Simulation summary

We ran DD-PBE0 on r2SCAN geometries on one Ru interstitial in phosphorus-doped silica glass with one P per eight Si (charge -1, Fermi level at mid-gap, mean over cells' lowest sites) (remark: not checked against measurements; the glass is a bond-switching model; this method may prefer other sites) and found that its solution energy relative to a free ruthenium atom is 1.36 eV.